{"compound": "removal of one oxygen atom from an isolated F3NO molecule to leave NF3", "method": "ωB97M-V//ωB97X-D3(BJ)", "remark": "not checked against measurements", "bond dissociation energy at 0 K [eV]": 2.89}
{"compound": "removal of one chlorine atom from an isolated MoFCl5 molecule to leave MoFCl4", "method": "B2GP-PLYP-D3(BJ)//ωB97X-D3(BJ)", "remark": "not checked against measurements", "bond dissociation energy at 0 K [eV]": 1.63}
{"compound": "gas-phase dissociation Si(OH)3(OMe) → Si(OH)3 + OCH3", "method": "CCSD(T)//ωB97X-D3(BJ)", "remark": "not checked against measurements", "bond dissociation energy at 0 K [eV]": 5.40}
{"compound": "gas-phase dissociation MnMe(CO)2 → Mn(CO)2 + CH3", "method": "ωB97M-V//ωB97X-D3(BJ)", "remark": "not checked against measurements", "bond dissociation energy at 0 K [eV]": 2.45}